Calculated properties

| formula | case | functional | remark | result |
|---|---|---|---|---|
| (100) facet of LiF | ligand transfer F* + SiFCl3 → Cl* + SiF2Cl2, which hands Cl to a top Li atom (originally bonded to 5 F), in-plane supercell area: 1.18 nm2 | transition-state theory on rev-vdW-DF2//r²SCAN+rVV10 | r2SCAN+rVV10 missed its lab check on barriers; a lower path may exist; the saddle may be that of another motion | log10 of the gas-surface reaction rate per open site in s⁻¹ at 1 Torr and 150 °C, gas phase as the initial state -7.0; log10 of the gas-surface reaction rate per open site in s⁻¹ at 1 Torr and 250 °C, gas phase as the initial state -5.5; log10 of the gas-surface reaction rate per open site in s⁻¹ at 1 Torr and 350 °C, gas phase as the initial state -4.5; log10 of the rate constant (s⁻¹) from the adsorbed state at 150 °C 1.6; log10 of the rate constant (s⁻¹) from the adsorbed state at 250 °C 3.5; log10 of the rate constant (s⁻¹) from the adsorbed state at 350 °C 4.8 |
| otherwise uncovered (110) surface of InP | reaction H2(g) + CH3* → H* + CH4(g) (exchange with a surface group; the molecule's H atom bonds to the surface group's C atom, and the rest of the molecule stays on the surface) at a surface In atom, neighbouring P site occupied by H, cell area 1.47 nm² | transition-state theory on r²SCAN+rVV10 | not checked against measurements | common logarithm of the barrier-crossing frequency per free site, in s⁻¹, from the gas at 1 Torr and 400 °C -5.1; common logarithm of the barrier-crossing frequency per free site, in s⁻¹, from the gas at 1 Torr and 550 °C -3.6; common logarithm of the barrier-crossing frequency per free site, in s⁻¹, from the gas at 1 Torr and 700 °C -2.5 |
| hydroxylated rutile SnO2(110), with 4.7 terminal OH and 4.7 bridging OH per nm² | reaction O-Sn(tBu)(NMe2)2* + H2O → O-Sn(tBu)(NMe2)(OH)* + HNMe2 (co-reactant's ligand exchange; following O-H* + Sn(tBu)(NMe2)3 → O-Sn(tBu)(NMe2)2* + HNMe2; the grafted Sn is bonded to one O of the surface), 1.29 nm² cell | transition-state theory on r²SCAN+rVV10 | this method missed its lab check on barriers; a lower path may exist; sensitive to the slab's thickness | common logarithm of the barrier-crossing frequency per free site, in s⁻¹, from the gas at 1 Torr and 100 °C 4.7; common logarithm of the barrier-crossing frequency per free site, in s⁻¹, from the gas at 1 Torr and 200 °C 4.2; common logarithm of the barrier-crossing frequency per free site, in s⁻¹, from the gas at 1 Torr and 300 °C 3.8; common logarithm of the barrier-crossing frequency per free site, in s⁻¹, from the gas at 1 Torr and 400 °C 3.6; log10 of the rate constant in s⁻¹ from the adsorbed state at 100 °C 7.6; log10 of the rate constant in s⁻¹ from the adsorbed state at 200 °C 8.8 |
| H-covered diamond(110) | reaction SiH3(g) + H* → SiH4(g) (abstraction by a radical) at a surface C atom, 1.07 nm² cell | transition-state theory on HSE06-D3(BJ)//r²SCAN+rVV10 with a ωB97M-V cluster correction | r2SCAN+rVV10 missed its lab check on barriers | common logarithm of the barrier-crossing frequency per free site, in s⁻¹, from the gas at 1 Torr and 700 °C 2.2; common logarithm of the barrier-crossing frequency per free site, in s⁻¹, from the gas at 1 Torr and 900 °C 2.7; common logarithm of the barrier-crossing frequency per free site, in s⁻¹, from the gas at 1 Torr and 1100 °C 3.1 |
| chlorine-terminated silicon (111) with one Si-Cl bond per top-layer atom | etch step (*Si)3SiCl + H2O(g) → (*Si)2SiCl(OH) + *SiH (H2O breaking the Si-Si back bond), lateral cell size: 1.15 nm² | transition-state theory on HSE06-D3(BJ)//r²SCAN+rVV10 with a CCSD(T) cluster correction | r2SCAN+rVV10 missed its lab check on barriers | log10 of the elementary-step rate per free surface site in s⁻¹ from the gas at p = 1 Torr and T = 25 °C -37.4; log10 of the elementary-step rate per free surface site in s⁻¹ from the gas at p = 1 Torr and T = 250 °C -20.4; log10 of the elementary-step rate per free surface site in s⁻¹ from the gas at p = 1 Torr and T = 600 °C -11.2 |
| β-ZrF4(100) slab | ligand transfer F* + SiFCl3 → Cl* + SiF2Cl2, which hands Cl to a top Zr atom (originally bonded to 6 F), in-plane supercell area: 1.54 nm2 | transition-state theory on HSE06-D3(BJ)//r²SCAN+rVV10 | r2SCAN+rVV10 missed its lab check on barriers | log10 of the gas-surface reaction rate per open site in s⁻¹ at 1 Torr and 150 °C, gas phase as the initial state -4.2; log10 of the gas-surface reaction rate per open site in s⁻¹ at 1 Torr and 250 °C, gas phase as the initial state -3.5; log10 of the gas-surface reaction rate per open site in s⁻¹ at 1 Torr and 350 °C, gas phase as the initial state -2.9; log10 of the rate constant (s⁻¹) from the adsorbed state at 150 °C 0.3; log10 of the rate constant (s⁻¹) from the adsorbed state at 250 °C 2.5; log10 of the rate constant (s⁻¹) from the adsorbed state at 350 °C 3.9 |
| adsorbate-free GaP(110) | etch step CHF3(g) → CHF2 (on 1 P) + F (on 1 Ga) (CHF3 breaking its C-F bond), in-plane supercell area: 1.25 nm2 | transition-state theory on rev-vdW-DF2//r²SCAN+rVV10 | not checked against measurements | log10 of the gas-surface reaction rate per open site in s⁻¹ at 1 Torr and 25 °C, gas phase as the initial state -15.5; log10 of the gas-surface reaction rate per open site in s⁻¹ at 1 Torr and 250 °C, gas phase as the initial state -8.2; log10 of the gas-surface reaction rate per open site in s⁻¹ at 1 Torr and 600 °C, gas phase as the initial state -4.0; log10 of the rate constant (s⁻¹) from the adsorbed state at 25 °C -8.5; log10 of the rate constant (s⁻¹) from the adsorbed state at 250 °C 0.0 |
| bixbyite In2O3(111) ALD starting surface with 3.4 bridging hydroxyls (OH) per nm² | reaction O-SnI3* + H2O → O-SnI2(OH)* + HI (co-reactant's ligand exchange; following O-H* + SnI4 → O-SnI3* + HI; the grafted Sn is bonded to one O and one OH of the surface), 1.78 nm² simulation cell | transition-state theory on r²SCAN+rVV10 | this method missed its lab check on barriers; a higher saddle may lie on the way; a lower path may exist; the barrier may be largely the molecule's release from another site; the products lie above the transition state | common logarithm of the barrier-crossing frequency per free site, in s⁻¹, from the gas at 1 Torr and 300 °C -1.1; common logarithm of the barrier-crossing frequency per free site, in s⁻¹, from the gas at 1 Torr and 400 °C -0.5; log10 of the rate constant in s⁻¹ from the adsorbed state at 100 °C -6.3; log10 of the rate constant in s⁻¹ from the adsorbed state at 200 °C -2.2; log10 of the rate constant in s⁻¹ from the adsorbed state at 300 °C 0.6; log10 of the rate constant in s⁻¹ from the adsorbed state at 400 °C 2.5 |